Calculated properties

PBE gives AgCuHgI4 (P222) an average volume per atom of 37.6 Å3/atom.
rigid-ion Morse (force field) gives ordered Sn0.75Si0.25O2 (C2/m) an average volume per atom of 11.0 Å3/atom.